Calculated properties

Crystal & Symmetry & Case & Functional & Remark & Result \\
\hline
monoclinic yttrium oxyorthogermanate & C2/c & Co_{Ge}, 1 in 4 & r2SCAN+rVV10 & - & energy of substitution 3.30 eV \\
tetragonal CdSn4Te5 (cadmium tin telluride) & I4/mmm & (100) surface, 8.8 Å film & HSE06 & doubtful: it includes the strain energy of another functional's geometry & surface energy 0.15 J/m2 \\
TiRu4Si2Ge & Pmmm & - & MACE-MPA-0 (machine-learned potential) & - & polycrystalline transverse sound velocity 3.681 km/s; Debye temperature from elastic wave velocities 517.5 K \\
orthorhombic ordered Sn0.5Ge0.5Te & Pmc2_1 & freestanding sheet, 1 layer & LDA & doubtful & VBM depth below vacuum 4.35 eV \\
orthorhombic intermetallic FeAgPd5Cu2 & Fmm2 & - & PBEsol & - & electronic DOS in a window of about ±0.4 eV centered on the Fermi energy 0.689 states/eV per atom; spin polarisation near the Fermi level -37.06 %; max. atomic spin moment m_s 3.222 μB; mixing energy relative to FePd6Cu2 and FeAg6Cu2 in the Fmmm structure -9.802 meV per atom \\
BaAgGa3 & I4mm & (100) surface, 4.5 Å film & PET-OMat-S (machine-learned potential) & - & surface energy 0.61 J/m2 \\
tetragonal intermetallic Ta3W4 & I4/mmm & neutral V_{Ta} (8-fold site), 35-atom cell, Ta-rich & PET-OMAD-S (machine-learned potential) & - & E_form 4.39 eV \\
trigonal Zr3S5Te & P31m & freestanding sheet, 1 layer & rVV10 & - & cleavage energy E_cl 0.34 J/m2 \\
hexagonal lanthanum scandate & P-6m2 & neutral V_{La}, 45-atom cell, from the pure elements & HSE06 & doubtful: it includes the strain energy of another functional's geometry & E_form 10.75 eV \\
Ni5GaSe8 & I-4m2 & P substituting for Se (next to 1 Ga and 3 Ni), 1 in 16 & r2SCAN & - & lattice parameter a 7.119 Å; c 10.06 Å; mean distance between the dopant and its 4 nearest neighbours 2.297 Å; lattice volume change on a per-atom basis -1.218 % \\
Sr3Al2P4 & C2/c & Ti substituting for Al, 25% Ti & r2SCAN & - & cell spin magnetic moment 1 μB; max. atomic spin moment m_s 0.640 μB \\
monoclinic K4H2ClBr & P2/m & neutral F_{i}, 32-atom cell & HSE06 & doubtful: the result may have an error that comes from the set-up or the analysis & max. atomic spin moment m_s 0.025 μB \\